Computed values

## a-Tb0.7B0.3O1.5 on GaN
r2SCAN with hybrid band edges results
remark: a learned potential made the glass; this method failed a lab check: barrier for electrons; 4f levels left out
conduction band offset (Tb0.7B0.3O1.5 minus GaN): 1.952 eV

## 1L WSSe (S side down) contacted by Ru(0001)
r2SCAN+rVV10 with HSE06 band edges results
remark: this method failed a lab check: a barrier's change between two contacts, against spectra
n-type barrier height: 0.675 eV
p-type barrier height: 1.255 eV

## AlN(000-1)/ScGa interface
r2SCAN with HSE06 band edges results
remark: this method failed its lab check
n-type barrier height: 2.00 eV
p-type barrier height: 3.61 eV

## HfNi2Ga on InGaAs2(001)
r2SCAN with HSE06 band edges results
remark: this method failed its lab check
n-type barrier height: -0.23 eV
p-type barrier height: 0.74 eV

## a-Al0.9Hf0.1O1.55 on 1L WS2
r2SCAN with hybrid band edges results
remark: a learned potential made the glass; this method failed its lab check
conduction band offset (Al0.9Hf0.1O1.55 minus WS2): 1.813 eV
valence band offset (barrier for holes from WS2 into Al0.9Hf0.1O1.55): 3.204 eV

## GaN(0001)/BePd interface
r2SCAN with HSE06 band edges results
remark: this method failed its lab check
n-type barrier height: 0.55 eV
p-type barrier height: 2.60 eV

## Si(110)/TaSi2 interface, with Ga segregated at the interface
r2SCAN with HSE06 band edges results
remark: this method failed its lab check
n-type barrier height: 0.58 eV
p-type barrier height: 0.54 eV

## ZnO(0001)/CrP2 interface
r2SCAN with HSE06 band edges results
remark: this method failed its lab check
n-type barrier height: 0.07 eV
p-type barrier height: 2.43 eV

## tetragonal Sn(110) contact to orthorhombic SnS(100)
r2SCAN+rVV10 with HSE06 band edges results
remark: this method failed a lab check: a barrier's change between two metals on one substrate
n-type barrier height: 0.69 eV
p-type barrier height: 0.54 eV

## Si(111)/ZrW2 interface
r2SCAN with HSE06 band edges results
remark: this method failed its lab check
n-type barrier height: 0.31 eV
p-type barrier height: 0.81 eV

## hexagonal Y5Ge3(0001) contact to InSe(0001) [P63/mmc]
r2SCAN+rVV10 with HSE06 band edges results
remark: this method failed a lab check: a barrier's change between two metals on one substrate
n-type barrier height: 0.83 eV
p-type barrier height: 0.29 eV

## Tl(0001) on GaN(11−20) (wurtzite structure)
r2SCAN+rVV10 with HSE06 band edges results
n-type barrier height: 1.12 eV